Calculated properties

Crystal, System, Theory, Remark, Reactive adsorption energy from the gas (negative if exothermic) [eV]
atomic S adsorbed on α-quartz SiO2(0001) with 9.7 geminal silanols per nm², "coverage 0.70 per nm², reacted: SOH (with OH from the surface, on Si)", rev-vdW-DF2//r2SCAN+rVV10, the same calculation in r2SCAN+rVV10 missed its lab check; other products may be lower, -1.28